r2SCAN meta-GGA run on Bi3LaMn4O12 [Pm, no. 6], (100) facet, 2 O termination above O, LaBiMn2, O, 2 O, 2 O and O finished: electron work function = 4.3 eV
r2SCAN meta-GGA run on NiP3Si3 [P21, no. 4], (010) facet, P termination above 2 P finished: electron work function = 5.4 eV
r2SCAN meta-GGA run on CGa2OSc6 [P4/mmm, no. 123], (101) facet, Sc (out of Sc2O) termination above ScGa finished: electron work function = 3.0 eV
r2SCAN meta-GGA run on La3Mn4Sn4 [Immm, no. 71], (011) facet, La termination above Mn, Sn, Sn and Mn finished: electron work function = 3.1 eV
r2SCAN meta-GGA run on Fe4Al3Ge [P4/mmm], (100) surface, ending in Al3Ge over 4 Fe finished: electron work function = 3.8 eV
r2SCAN meta-GGA run on PSe5Zr4 [C2/m, no. 12], (001) facet, a half-occupied layer of Se termination above Se and Zr finished: electron work function = 5.3 eV
r2SCAN meta-GGA run on LaMnCuGe2 [I-4m2], (101) surface, ending in half a plane of La over Mn finished: electron work function = 2.9 eV
r2SCAN meta-GGA run on CoNi5 [P4/mmm, no. 123], (001) facet, Ni termination above Ni, Ni, Ni and Co finished: electron work function = 5.0 eV
r2SCAN meta-GGA run on C1b MnPtSb, (111) facet, Mn termination above Pt finished: electron work function = 3.5 eV
r2SCAN meta-GGA run on GaMoTaTi [P4mm, no. 99], (101) facet, Ti termination above Ga finished: electron work function = 3.8 eV
r2SCAN meta-GGA run on Au2Ca3Ga4 [C2/m, no. 12], (100) facet, Ca termination above Ga finished: electron work function = 2.8 eV
r2SCAN meta-GGA run on BTaW [Cmcm, no. 63], (110) facet, W termination above B finished: electron work function = 4.2 eV